{"compound": "Mg3CdZn2O6", "space_group": "P3m1", "system": "+1% uniaxial strain along [11-20], other dimensions held", "method": "PBE", "effective mass of electrons [m0]": 0.28}
{"compound": "potassium phosphide", "space_group": "P6₃/mmc, No. 194", "system": "on the lattice of K3As", "method": "PBE", "bulk modulus B_0 [GPa]": 10}
{"compound": "Mo3Te", "space_group": "Fm-3m", "method": "PET-OMat-S (machine-learned potential)", "atomic volume [Å^3/atom]": 17}
{"compound": "ScPb₂VO₆", "space_group": "Amm2, No. 38", "method": "PBEsol", "remark": "doubtful: it includes the strain energy of another functional's geometry", "E_f [eV/atom]": -2.2}
{"compound": "CsCl-type LiAg", "system": "+2% uniaxial strain along [110], other dimensions held", "method": "PBE", "average DOS within approximately ±0.2 eV of the Fermi level [states/eV per atom]": 0.294}
{"compound": "Pb3Si5", "space_group": "P3m1", "method": "LDA", "average DOS within approximately ±0.2 eV of the Fermi level [states/eV per atom]": 0.270}
{"compound": "WMo₃SeTe₇", "space_group": "P3m1, No. 156", "system": "-0.75% biaxial strain in the (0001) plane", "method": "PBE0@PBE", "calculated bandgap energy [eV]": 1.6}
{"compound": "SiSb2", "space_group": "Pa-3", "method": "PBE+D3", "atomic volume [Å^3/atom]": 25}